First-principles data

r²SCAN-D4/SMD//B3LYP-D4 gives the aqueous cleavage of the B-O bond of [B(OH)3-OSiH3]⁻ (a cluster model of borosilicate glass) by water (3 further explicit waters, in pure water, dissociative path) (remark: this method missed its lab check) a relative Gibbs energy of the pre-reactive complex (25 °C, separated reactants as zero) of -3.0 kJ mol⁻¹, a Gibbs energy of the first transition state relative to the separated reactants (B-O breaks, 25 °C) of 27.6 kJ/mol, a ΔG(intermediate) vs. separated reactants (bond broken, site left vacant, 25 °C) of -7.9 kJ mol⁻¹, a ΔG(separated reactants → transition state 2) for forming the B–O bond at 25 °C of 26.9 kJ mol⁻¹ and a ΔG of the product complex vs. separated reactants (25 °C) of 9.3 kJ mol⁻¹.
ωB97M-V/C-PCM//B3LYP-D4 predicts that HBr-mediated Ga–Sb bond scission in the GaSb model cluster Ga(OH)2(H2O)-SbH2 in water (3 further explicit waters, etchant at 1 mol/L, its parts already together, direct path with no adduct) (remark: this method missed its lab check; includes the metal's uptake of water; the metal may hold too few waters) has a relative Gibbs energy of the pre-reactive complex (25 °C, separated reactants as zero) of -40.2 kJ mol⁻¹, a free energy of TS1 (H transfer) relative to isolated reactants at 25 °C of 64.9 kJ mol⁻¹, a free energy of the intermediate with respect to the isolated reactants at 25 °C (bond unbroken, no new group on the metal center except water) of 37.2 kJ mol⁻¹, a Gibbs energy of the second transition state relative to the separated reactants (Ga-Br forms and Ga-Sb breaks, 25 °C) of 40.3 kJ/mol and a ΔG of the product complex vs. separated reactants (25 °C) of -12.3 kJ mol⁻¹.
PBE0-D3(BJ)/SMD//B3LYP-D4 predicts that water attack on cluster-modeled SiGe (GeH2(SiH3)-SiH3) with Ge-Si bond rupture in aqueous solution (3 further explicit waters, in pure water, direct path with no adduct) (remark: this method missed its lab check) has a relative Gibbs energy of the pre-reactive complex (25 °C, separated reactants as zero) of 19.9 kJ mol⁻¹, a ΔG(TS1) vs. separated reactants (Ge-O forms, Ge-Si breaks, 25 °C) of 195.4 kJ mol⁻¹, a Gibbs free energy change from the separated reactants to the bond-cleaved intermediate bearing a new group on the central atom at 25 °C of 181.7 kJ mol⁻¹ and a ΔG of the product complex vs. separated reactants (25 °C) of 39.2 kJ mol⁻¹.
ωB97M-V/SMD//B3LYP-D4 predicts that the aqueous cleavage of the Si-N bond of Si(NH2)2(OH)-NHSiH3 (a cluster model of silicon nitride) by H2O2 (keeping its O-O bond) (3 further explicit waters, etchant at 1 mol/L, associative path) (remark: this method missed its lab check) has a relative Gibbs energy of the pre-reactive complex (25 °C, separated reactants as zero) of 13.4 kJ mol⁻¹, an activation free energy from the separated reactants to the first transition state (Si–O bond formation) at 25 °C of 63.5 kJ mol⁻¹, a relative Gibbs energy of intermediate 1 (adduct, 25 °C, separated reactants = 0) of -2.7 kJ mol⁻¹, a ΔG of the second intermediate vs. separated reactants (adduct, 25 °C) of 26.5 kJ mol⁻¹, a free energy of the H-transfer transition state TS3 relative to the isolated reactants at 25 °C of 43.0 kJ mol⁻¹ and an Int3 adduct free energy vs. free reactants (25 °C) of 27.6 kJ mol⁻¹.